Pt2 S8 Sn1 Ti1 in C2/m, no. 12 was studied in r²SCAN, where its formation energy equals -0.68 eV per atom.
VSiGe in P3112 was studied in WC (remark: doubtful: it includes the strain energy of another functional's geometry), where its formation energy equals -0.37 eV per atom.
Within MACE-MPA-0 (machine-learned potential), SrAuSe2 in C2/m (remark: doubtful: the cells may differ in a second way, such as a distortion that only some of them made, so their differences needn't come from the stated change) is found to have a formation energy of -0.81 eV per atom.
Within rev-vdW-DF2, Al2 Ga1 Se3 in C2/m, no. 12 is found to have a formation energy of -0.68 eV per atom.
WRu2Co in R-3m was studied in PET-OMat-S (machine-learned potential), where its formation energy equals 0.20 eV per atom.
Within rVV10, LuCu4Al8 in I4/mmm is found to have a formation energy of -0.28 eV per atom.
NbRuSi in P-62m was studied in SCAN (remark: doubtful: it includes the strain energy of another functional's geometry), where its formation energy equals -0.71 eV per atom.
Within GGA-PBEsol, Au6 Nb1 Zn1 in P4/mmm, no. 123 is found to have a formation energy of -0.03 eV per atom.